HSE06 ΔSCF on r²SCAN+rVV10 geometries run on OH-terminated α-cristobalite SiO2(101) bearing 4.9 single Si–OH groups per square nanometer, N atom (in C6H20HfN3O3Sn; bonded to 2 C, Sn and Hf) of the adsorbed product of the step Hf-O-H* + Sn(NMe2)4 → Hf-O-Sn(NMe2)3* + HNMe2 (earlier: HfCl4 binds at O-H and loses Cl as HCl, then H2O replaces the grafted group's Cl with OH, releasing HCl (three times)), adsorbed at a surface density of 0.61 × 10¹⁴ per cm² (remark: not checked against measurements; the product may have lower forms) finished: shift in N 1s binding energy from that of N bonded to 2 C and Sn in tetrakis(dimethylamido)tin(IV) vapour = 1.26 eV